First-principles data

Compound & Symmetry & System & Theory & Remark & ¹¹⁵In isotropic hyperfine constant [MHz] & Axial component of the ¹¹⁵In hyperfine tensor, (A∥ − a_iso)/2 [MHz] \\
\hline
bixbyite In2O3 & Ia-3 & Ge on In's site next to N on O's site, charge +1, spin 1/2, on the In site with 6 O at a mean 2.18 Å, about C1 symmetry, nucleus: In with 5 O at 2.13 to 2.32 Å and 1 N at 2.25 Å, 2.25 Å from the atom with the most spin & PBEsol on HSE06 geometries & this charge is never the stable one; the isotropic part lacks core polarization & -144 & -2.61 \\
ZnGaInO4 & No. 10 & (V_In + Hf_In) complex, Ga and Zn ordered in rows, charge -1, spin 1/2, on the In site with 6 O at a mean 2.19 Å and the In site with 6 O at a mean 2.19 Å, about C1 symmetry, nucleus: In with 6 O at 2.13 to 2.21 Å, 5.06 Å from the atom with the most spin & HSE06 & the isotropic part lacks core polarization & -6.04 & 0.27 \\